{"compound": "Ti2InN3", "space_group": "P-3m1", "system": "S substituting for N (next to 3 In and 3 Ti), 1 in 12", "method": "GGA-PBEsol", "D(E) averaged from about 0.4 eV below to about 0.4 eV above E_F [states/eV per atom]": 0.288}
{"compound": "orthorhombic Ti4Ta2HfVSi8", "space_group": "No. 65", "method": "AM05", "D(E) averaged from about 0.4 eV below to about 0.4 eV above E_F [states/eV per atom]": 0.586, "ΔE_mix vs. Pmmm Ti2TaVSi4 and Pmmm Ti2TaHfSi4 [meV per atom]": 7.910}
{"compound": "triclinic ordered Hf0.5Ti0.5Si2", "space_group": "No. 2", "system": "niobium substituting for hafnium, 1 in 6", "method": "r²SCAN", "D(E) averaged from about 0.4 eV below to about 0.4 eV above E_F [states/eV per atom]": 0.277}
{"compound": "trigonal HfZr2CN2", "space_group": "No. 156", "method": "AM05", "D(E) averaged from about 0.4 eV below to about 0.4 eV above E_F [states/eV per atom]": 0.297}
{"compound": "fluorite-type lanthanum dihydride", "system": "neutral lanthanum vacancy defect, 48-atom cell", "method": "GGA-PBEsol", "D(E) averaged from about 0.4 eV below to about 0.4 eV above E_F [states/eV per atom]": 0.294}
{"compound": "rhombohedral hafnium niobium carbide (HfNb3C4)", "space_group": "No. 166", "system": "molybdenum substituting for niobium (site 2 of 2), 1 in 12", "method": "r²SCAN", "D(E) averaged from about 0.4 eV below to about 0.4 eV above E_F [states/eV per atom]": 0.296}
{"compound": "monoclinic SnSi4C3Ge2", "space_group": "No. 8", "system": "neutral carbon-on-germanium antisite (3-fold site), 30-atom cell", "method": "GFN1-xTB (tight binding)", "D(E) averaged from about 0.4 eV below to about 0.4 eV above E_F [states/eV per atom]": 0.148}
{"compound": "rhombohedral titanium chromium carbide (TiCrC2)", "space_group": "No. 166", "system": "neutral titanium-on-chromium antisite, 28-atom cell", "method": "GGA-PBE", "D(E) averaged from about 0.4 eV below to about 0.4 eV above E_F [states/eV per atom]": 0.503}